DFT results

DFT-LDA run on Pt₄AgPdGe₂ (space group Cm, #8) finished: N(E) within ~0.2 eV of E_F = 0.388 states/eV per atom